Computed values

* Rh(PF$_{3}$) on Al/Rh-terminated RhAl(110) with 7.9 preadsorbed P atoms/nm², supercell area of 1.01 nm²: rev-vdW-DF2 (remark: the surface itself rearranges; the layer rearranges into a lower form than its reference; the search may have missed a lower arrangement of the layer) smallest bond length between Rh of the adsorbate and P of the surface 2.30 angstrom, smallest bond length between Rh of the adsorbate and Al of the surface 2.54 angstrom, minimum Rh-Rh bond length between adsorbate and surface 2.81 angstrom, intramolecular Rh–P bond length of the adsorbed species 2.19 angstrom, intramolecular F–P bond length of the adsorbed species 1.58 angstrom